Computed values

| formula | symmetry | case | theory | formation energy [eV] |
|---|---|---|---|---|
| Sc4RuZn | P4/mmm | neutral Ru-on-Sc antisite (4-fold site), 24-atom cell, from the pure elements | r²SCAN | 0.36 |
| Ba2AgCu | P-1 | neutral Ag vacancy, 32-atom cell, from the pure elements | r²SCAN | 0.79 |